r²SCAN+rVV10//rev-vdW-DF2 run on CH3OH* → CH3O* + H* on the Si-terminated (10-11) surface of hexagonal MoSi2 (remark: the same calculation in rev-vdW-DF2 missed its lab check) finished: forward barrier E_a,fwd, referenced to the adsorbed reactant = 0.37 eV, E_TS relative to the gas-phase reactant = -0.36 eV
optB88-vdW//rev-vdW-DF2 run on Al(CH3)2Cl* fragmentation step giving Al(CH3)Cl* + CH3* on a NiAl(110) slab with an Al/Ni mixed termination (remark: the same calculation in rev-vdW-DF2 missed its lab check) finished: forward barrier E_a,fwd, referenced to the adsorbed reactant = 0.29 eV, E_TS relative to the gas-phase reactant = -0.92 eV